First-principles data

formula, case, functional, remark, result
"In-Ga-Zn oxide (amorphous, 3:1:1 metal atomic ratio)", "O atom (of a hydroxyl; neighbours Zn at 2.12 Å (which has 4 O), In at 2.20 Å (5 O), In at 2.27 Å (4 O); H at 0.985 Å; 0.99 Å from the defect) at interstitial H (charge -1; as a hydroxyl; nearest metals In at 2.5 Å, Zn at 2.7 Å, In at 2.7 Å, In at 2.8 Å and Zn at 3.1 Å)", r2SCAN ΔSCF, "a learned potential made the glass; it may ionize in a larger cell; metals trap two of the electrons, and in HSE06 such forms are almost never as stable as charge +1; without the cell's charged background, about 0.2 eV higher per unit of positive charge", core-level O 1s binding-energy shift (relative to its element's mean in the defect-free film) 1.32 eV
trigonal LiNbO3, hydrogen substitutional on oxygen (H_O), DD-RSH-CAM, a further charge may be stable; this method missed its lab check, highest stable charge 3 e; lowest stable charge 0.00 e